First-principles data

compound  space group  case  method  isotropic ¹¹B hyperfine coupling a [MHz]  axial ¹¹B hyperfine coupling b (A∥ = a + 2b) [MHz]  quadrupole coupling eQVzz/h of ¹¹B [MHz]  net spin on the atom (in its Voronoi cell) [electrons]
BN  F-43m  Ni on B's site, charge 0, spin 3/2, about Td symmetry, nucleus: B with 4 N at 1.55 to 1.56 Å, 5.12 Å from the atom with the most spin, mean of 12 alike  PBEsol on HSE06 geometries  0.28  0.23  0.08  0.002